DFT results

Compound  Space group  Functional  Remark  Enthalpy of mixing ΔH_mix from the P-62m end members SrPdGa and SrPdSn [meV per atom]
Sr3Pd3GaSn2  Amm2  LDA  doubtful: it includes the strain energy of another functional's geometry  6.023